DFT results

crystal, space group, system, functional, remark, ΔE_sub [eV]
MgSc4Ag5, "P4/mmm, #123", "Zr on the Sc site (Zr_Sc) (site 2 of 2), substituted fraction x = 1/16", PET-OMat-S (machine-learned potential), -, 0.71
PdTl2, "I4/mcm, #140", "Li on the Pd site (Li_Pd), substituted fraction x = 1/8", HSE, -, 0.24
C11b Cr2Al, "I4/mmm, #139", "Ge on the Al site (Ge_Al), substituted fraction x = 1/9", r²SCAN, -, 0.29
columbite titanium dioxide, -, "Lu on the Ti site (Lu_Ti), substituted fraction x = 1/16", r²SCAN, -, 1.82
discandium carbide (Sc2C), "P-3m1, #164", "Cd on the Sc site (Cd_Sc), substituted fraction x = 1/18", r2SCAN+SOC, -, 1.35
Ca6IrAg5, C2/m, "Pt substituting for Ag (next to 8 Ca), 1 in 15", mBEEF, doubtful: it includes the strain energy of another functional's geometry, -1.04
Zn3STe2, C222, "Al substituting for Zn (next to 4 Te), 1 in 12", SevenNet-l3i5 (machine-learned potential), -, 0.06
Y3ZrO, "R-3m, #166", "W on the Zr site (W_Zr), substituted fraction x = 1/7", optB88-vdW, doubtful: it includes the strain energy of another functional's geometry, 1.25
titanium diselenide (TiSe2), "C2/m, #12", "Ta on the Ti site (Ta_Ti), substituted fraction x = 1/12", rev-vdW-DF2, doubtful: it includes the strain energy of another functional's geometry, 0.90
BaSr4Zn, P4/mmm, "Al substituting for Zn, 1 in 4", HSE, doubtful, 0.02
Nb3Ni5Sb5, C2, "Ti substituting for Nb (site 1 of 2), 1 in 6", MACE-MPA-0 (machine-learned potential), -, -1.12
Ta2Mo9, "P-1, #2", "Hf on the Ta site (Hf_Ta), substituted fraction x = 1/6", BEEF-vdW, doubtful: it includes the strain energy of another functional's geometry, 0.13
SrZnC2N4, "P2_1/m, #11", "Ge on the C site (Ge_C) (site 1 of 2), substituted fraction x = 1/8", r²SCAN, -, 3.27
Cs2TaClBr5, I4mm, "I substituting for Cl, 1 in 4", GGA-PBEsol, -, 0.91
CaAl2Si2, P63/mmc, "Pb substituting for Si, 1 in 12", r²SCAN, -, 0.75
NbNiSi, "P4/nmm, #129", "Ga on the Si site (Ga_Si), substituted fraction x = 1/8", r²SCAN, -, 1.16
BeGeAs2, "I-42d, #122", "Te on the As site (Te_As), substituted fraction x = 1/20", GGA-PBEsol, -, 1.03
Ba5Ga5Sn, "P-6m2, #187", "Pb on the Sn site (Pb_Sn), substituted fraction x = 1/4", optPBE-vdW, -, 0.22
Cu2ZrTe3, "C2/m, #12", "Bi on the Te site (Bi_Te) (next to 2 Cu and 2 Zr), substituted fraction x = 1/12", MACE-MPA-0 (machine-learned potential), -, 1.40
Cu3Sn, "P6_3/mmc, #194", "Re on the Cu site (Re_Cu), substituted fraction x = 1/18", HSE, -, 2.06
Pt2B, "P6_3/mmc, #194", "Ag on the Pt site (Ag_Pt), substituted fraction x = 1/16", DFT-LDA, doubtful: it includes the strain energy of another functional's geometry, 0.67
CrTi2ZrN4, "R3m, #160", "P on the N site (P_N) (next to 3 Cr and 3 Ti), substituted fraction x = 1/16", MACE-MPA-0 (machine-learned potential), -, 1.83
lithium orthoniobate (Li3NbO4), "I-43m, #217", "Sc on the Nb site (Sc_Nb), substituted fraction x = 1/4", LAK, doubtful: it includes the strain energy of another functional's geometry, 3.50
PdP3, Im-3, "Se substituting for P, 1 in 24", GGA-PBEsol, -, 0.80